Calculated properties

Calculations on an isolated slab with 6 metal-atom layers built from bulk ferroelectric Pca21 HfO<sub>2</sub> in the (100) orientation (polar axis: c, adsorbed H<sub>2</sub>O: 1 per face, cell area: 25 Å²) with HSE06 on r2SCAN+rVV10 geometries (remark: the same calculation in r2SCAN+rVV10 missed its lab check; the bare film is only metastable) yield a total-energy change on adsorption per H<sub>2</sub>O added to the pristine slab (negative if stabilizing) of -1.746 eV.

Calculations on an isolated slab with 6 metal-atom layers built from bulk ferroelectric Pca21 ZrO<sub>2</sub> in the (001) orientation (polar c axis, 2 HCl adsorbed on each surface per 27 Å² cell, surfaces labeled by the as-cut polarization) with PBEsol on r2SCAN+rVV10 geometries (remark: not checked against measurements; the film left that phase as it relaxed, and what it became depends on the search; rough, as the bare film leaves this phase) yield a total-energy change on adsorption per HCl added to the pristine slab (negative if stabilizing) of -1.333 eV.